When a surface Al atom (bonded to 6 Ni and 4 Al, and to Cl of the adsorbate; level with the adsorbate-free surface's top heavy atom; one of 3 alike) beside reacted PCl3 (split into P (on Al and Ni) and 3 × Cl (on Al and Ni)) on bare, unpassivated (110) NiAl (coverage 1.08 × 10¹⁴ cm⁻²) is calculated with r²SCAN on r²SCAN+rVV10 geometries (remark: other products may be lower), the ground-state QTAIM charge of Al is 1.74 e, the net Bader charge of the core-ionized aluminum atom, core-hole charge included is 0.25 e and the spread of the Al 2p3/2 initial-state shifts across like atoms (highest minus lowest) is 0.14 eV.